| crystal | system | method | remark | Hf 4f7/2 chemical shift referenced to the substrate's own Hf 4f7/2 line [eV] | initial-state Hf 4f7/2 chemical shift referenced to the substrate signal [eV] | relaxation contribution to the Hf 4f7/2 chemical shift with respect to the substrate peak [eV] |
|---|---|---|---|---|---|---|
| hydroxylated m-HfO<sub>2</sub>(-111) slab with 2.3 singly coordinated and 2.3 bridge-bonded OH groups per nm² of surface | surface Hf atom (bonded to 6 O, and to O of the adsorbate; 1.6 Å below the adsorbate-free surface's top heavy atom; one of 2 alike) beside intact adsorbed SiPh(OMe)3, coverage 0.76 per nm² | r2SCAN ΔSCF on r2SCAN+rVV10 geometries | its lab check passed, but had no case like this; less sure for a transition metal in a compound | 0.14 | 0.04 | 0.10 |